Simulation summary

* 4H-SiC (P63mc), Nb on C's site, 4H polytype, quasi-cubic (k) C site, charge +1, Nb relaxed off the site: HSE06 (partly with r²SCAN force constants) + T-matrix (remark: not checked against measurements; the defect's scattering is probably a little low; a charged defect's resonance can depend on the cell's size; from a small supercell, whose images affect the defect strongly) lowest phonon scattering resonance frequency (sharp or broad) from phase-shift analysis 4.2 THz
* alpha-gallium oxide, As substituting for Ga, q = +2: HSE06 (partly with r²SCAN force constants) + T-matrix (remark: not checked against measurements; the defect's scattering is probably a little low; a charged defect's resonance can depend on the cell's size) lowest phonon scattering resonance frequency (sharp or broad) from phase-shift analysis 4.1 THz